Simulation summary

Crystal  Case  Theory  Remark  Initial-state shift in O 1s core-electron binding energy (ΔCEBE) from its perfect-crystal value, for a single atom 1.9 Å from the defect center [eV]  Oxygen 1s initial-state core-level shift (CLS) in binding energy with respect to the pristine crystal, for the one atom with the lower value among 2 inequivalent types 2.2 Å from the center of the defect [eV]  O 1s BE(defective) − BE(pristine), initial state only, single atom, higher-valued of 2 kinds of site at 2.2 Å from the defect centre [eV]  Initial-state shift in O 1s core-electron binding energy (ΔCEBE) from its perfect-crystal value, for a single atom 2.7 Å from the defect center [eV]  Initial-state shift in O 1s core-electron binding energy (ΔCEBE) from its perfect-crystal value, for a single atom 2.9 Å from the defect center [eV]  Initial-state shift in O 1s core-electron binding energy (ΔCEBE) from its perfect-crystal value, for a single atom 3.0 Å from the defect center [eV]
monoclinic HfO2  S(O)-Ti(Hf) complex, charge +2, on the O site with 3 Hf at 2.04 to 2.14 Å  r2SCAN  such values missed their lab check  2.68  0.67  0.79  0.57  0.72  0.54